- La6AsP3Se2 (C2, no. 5), +2.4% biaxial strain in the (100) plane, other dimensions held: HISS+SOC density of states within about 0.4 eV of the Fermi level 0.280 states/eV per atom, energy relative to the unstrained cell 17.25 meV/atom, mean in-plane stress, positive in tension 3.900 GPa
- Ge2C (I-4m2): SCAN density of states within about 0.4 eV of the Fermi level 0.053 states/eV per atom
- Mg4Nb2Pd3Au3 (I4/mmm): HSE06 density of states within about 0.4 eV of the Fermi level 0.422 states/eV per atom
- Ge6SiC (Pm): r2SCAN density of states within about 0.4 eV of the Fermi level 0.121 states/eV per atom
- NiTaO4 (F222, no. 22), on the lattice of FeTaO4: PBEsol density of states within about 0.4 eV of the Fermi level 0.420 states/eV per atom, highest zone-centre vibration of the computed cell 872.9 cm⁻¹, largest spin moment on one atom 0.787 μB
- AlB2 (aluminum diboride) (P6/mmm, no. 191): WC density of states within about 0.4 eV of the Fermi level 0.125 states/eV per atom
- Al3Zn5P4 (Cm, no. 8): optB86b-vdW density of states within about 0.4 eV of the Fermi level 0.338 states/eV per atom
- Cd5Sn3Se8 (R-3m, no. 166), +1.5% biaxial strain in the (0001) plane: r2SCAN+SOC density of states within about 0.4 eV of the Fermi level 0.137 states/eV per atom
- TaRu3AlZn (I4/mmm, no. 139): r2SCAN density of states within about 0.4 eV of the Fermi level 0.605 states/eV per atom, highest zone-centre vibration of the computed cell 322.1 cm⁻¹
- La3Zn3Si2Ge (R32): OFR2 density of states within about 0.4 eV of the Fermi level 0.624 states/eV per atom, energy of mixing from LaZnSi and LaZnGe in the P-6m2 structure -0.660 meV/atom
- AlB2-type vanadium diboride: LDA (VWN) density of states within about 0.4 eV of the Fermi level 0.404 states/eV per atom
- Pt4S3Se5 (P3m1), +1% biaxial strain in the (0001) plane: HSE06+D3(BJ) (remark: doubtful: it relaxed to a cell whose proportions differ from the given one's by over 8%) density of states within about 0.4 eV of the Fermi level 0.174 states/eV per atom, energy relative to the unstrained cell 2.749 meV/atom, mean in-plane stress, positive in tension 2.385 GPa
- Ta2Mo2S7Se (P3m1): LDA density of states within about 0.4 eV of the Fermi level 0.343 states/eV per atom
- AgSO4 (silver(II) sulfate) (P-1, no. 2), +1.5% biaxial strain in the (010) plane: WC density of states within about 0.4 eV of the Fermi level 0.329 states/eV per atom, energy relative to the unstrained cell 0.713 meV/atom, mean in-plane stress, positive in tension 0.608 GPa
- Hf3S2Se2Te2 (C2/m, no. 12): rVV10 density of states within about 0.4 eV of the Fermi level 0.192 states/eV per atom, shear modulus (Hill average) 19.89 GPa, Young's modulus (Hill average) 48.93 GPa, Poisson's ratio (Hill average) 0.230
- LaAu2ZnCd (F222, no. 22): OFR2 density of states within about 0.4 eV of the Fermi level 0.525 states/eV per atom
- LaAg2In (Fm-3m): PBEsol+SOC density of states within about 0.4 eV of the Fermi level 0.456 states/eV per atom
- WN (tungsten mononitride) (P63mc, no. 186): rVV10 density of states within about 0.4 eV of the Fermi level 0.380 states/eV per atom
- NiIr3Co4 (C222, no. 21): HISS density of states within about 0.4 eV of the Fermi level 0.376 states/eV per atom, spin polarisation near the Fermi level -29.14 %, largest spin moment on one atom 2.392 μB
- Mg6IrRh2Cu3 (C2/m, no. 12), at 6 GPa: LDA (VWN) density of states within about 0.4 eV of the Fermi level 0.325 states/eV per atom
- La5Ta2O12 (C2/m, no. 12): PBEsol (remark: doubtful: a missing or small moment may come from starting with too little spin, or none) density of states within about 0.4 eV of the Fermi level 0.091 states/eV per atom
- NbReMo2Se8 (Pmm2, no. 25), +1.5% biaxial strain in the (010) plane: HSE06 density of states within about 0.4 eV of the Fermi level 0.271 states/eV per atom
- Ta8AlGaGe2 (P422): HSEsol+SOC density of states within about 0.4 eV of the Fermi level 0.413 states/eV per atom, energy of mixing from Ta4AlGe and Ta4GaGe in the I422 structure -0.612 meV/atom
- Rh3Al (P4/mbm, no. 127), on the lattice of Pd3Al: WC+SOC density of states within about 0.4 eV of the Fermi level 0.985 states/eV per atom
- Ta3B2S (P63/mmc): HSE06 density of states within about 0.4 eV of the Fermi level 0.277 states/eV per atom
- hcp Al (P63/mmc): LDA density of states within about 0.4 eV of the Fermi level 0.422 states/eV per atom
- Ta2Ni4Al3Ga3 (I4/mmm, no. 139): HSE06 density of states within about 0.4 eV of the Fermi level 0.287 states/eV per atom
- HfZrTiN3 (P-3m1, no. 164): WC density of states within about 0.4 eV of the Fermi level 0.347 states/eV per atom
- Ca4Co2NiPtN4 (Fmmm, no. 69): HSE06 density of states within about 0.4 eV of the Fermi level 0.295 states/eV per atom, shear modulus (Hill average) 60.31 GPa, Young's modulus (Hill average) 154.8 GPa, highest zone-centre vibration of the computed cell 907.4 cm⁻¹, energy of mixing from Ca2CoNiN2 and Ca2CoPtN2 in the Pmmm structure -10.30 meV/atom, Poisson's ratio (Hill average) 0.283
- TiNb2Al9 (Fmmm, no. 69): optPBE-vdW density of states within about 0.4 eV of the Fermi level 0.291 states/eV per atom
- NiIn2 (Fm-3m, no. 225): MS1 (remark: doubtful) density of states within about 0.4 eV of the Fermi level 0.404 states/eV per atom
- Sr2LaFe3O9 (P-3m1): r2SCAN+rVV10 density of states within about 0.4 eV of the Fermi level 0.218 states/eV per atom, spin polarisation near the Fermi level -10.11 %, largest spin moment on one atom 3.414 μB [measured: Sr2LaFe3O9 (phase not stated): ordered moment = 2.8 μB (for Fe, Fe5+ site, charge-ordered state, approximate, neutron diffraction)]